formula & symmetry & functional & remark & energy of mixing from Co2N and Co2C in the Pnnm structure [meV/atom] \\
\hline
Co4CN & Fdd2 & OFR2 & doubtful: it includes the strain energy of another functional's geometry & -7.267 \\